Calculated properties

Within vdW-DF-cx, an In3PAsSb(1 0 0) slab (space group No. 44) (8.9 Å thick film) is found to have an E_vac − E_CBM of 4.0 eV.
A 2D form of ordered Sb2S1.5Se0.5Te (space group No. 6) (1L) was studied in PBE+D3(BJ) (remark: doubtful), where its E_vac − E_CBM equals 4.5 eV.
Within DFT (PBEsol), the (11-20) surface of GaAlN2 (space group P3m1) (9.4 Å film) is found to have an E_vac − E_CBM of 3.5 eV.
Within DFT (PBE), a NbYO4(0 0 1) slab (space group No. 13) (8.0 Å thick film) is found to have an E_vac − E_CBM of 3.7 eV.
Within PBE0@PBE, a 2D form of BN (space group No. 42) (2 monolayers) is found to have an E_vac − E_CBM of 0.7 eV. Experiment gives BN (cubic, F-43m) an electron affinity of -0.3 eV.
Within HSE06@PBE, an ordered In0.5Al0.5P0.5Sb0.5(11-20) slab (space group No. 160) (10.7 Å thick film) is found to have an E_vac − E_CBM of 3.9 eV.
The (100) surface of CdHg4S5 (space group Imm2) (8.3 Å film) was studied in r2SCAN meta-GGA, where its E_vac − E_CBM equals 4.7 eV.
Within r2SCAN meta-GGA, a ReAgO4(0 0 1) slab (space group No. 88) (5.8 Å thick film) is found to have an E_vac − E_CBM of 4.9 eV.
Within RPBE, a 2D form of HfSSe is found to have an E_vac − E_CBM of 4.8 eV.
Within DFT (PBEsol), the (111) surface of antifluorite Rb2Se (space group Fm-3m) (4.6 Å film) is found to have an E_vac − E_CBM of 1.3 eV.
A 2D form of GeSb2Se2Te2 (space group No. 160) (1L) was studied in HSE06 hybrid DFT (remark: doubtful), where its E_vac − E_CBM equals 4.4 eV.
Within PBE0@PBE, a 2D form of GaIn5Te5Se is found to have an E_vac − E_CBM of 3.7 eV.